Computed values

Q: What does MACE-MPA-0 (machine-learned potential) give for Zr2Co2GeSb in I-42d?
A: The single-crystal elastic constant C44 is 59.92 GPa, the Poisson's ratio (Hill) is 0.304, the longitudinal sound speed in the polycrystalline material is 5.603 km s⁻¹, the polycrystalline transverse sound velocity is 2.972 km s⁻¹ and the Debye characteristic temperature from elastic data is 377.9 K.

Q: What does rSCAN give for In2Al6N5As3 in P3m1, No. 156?
A: The D(E) averaged from about 0.4 eV below to about 0.4 eV above EF is 0.142 states/eV per atom.

Q: What does DD-RSH-CAM give for KSbI4 in C2/m, No. 12 (+0.75% biaxial strain parallel to (100))?
A: The calculated band-gap energy is 2.52 eV.

Task: estimate the DFT-r2SCAN result for Ba2Mg4AlSn3 in P-4m2.
Answer: formation energy from the elements -0.48 eV atom⁻¹